Simulation summary

clean Ru(0001) surface, surface Ru atom (bonded to 9 Ru, and to S of the adsorbate; level with the adsorbate-free surface's top heavy atom; one of 2 alike) beside intact adsorbed PhSH, at a coverage of 0.99/nm²; r2SCAN ΔSCF on r2SCAN+rVV10 geometries (remark: its lab check passed, but had no case like this; at best metastable, as a reacted form is lower); core-level Ru 3d5/2 binding energy (from the Fermi level, calibrated to one measured line) 279.76 eV; core-level Ru 3d5/2 binding-energy shift (relative to the substrate's own line) -0.24 eV; initial-state part of the Ru 3d5/2 shift (relative to the substrate's own line) -0.23 eV; final-state (screening) part of the Ru 3d5/2 shift (relative to the substrate's own line) -0.01 eV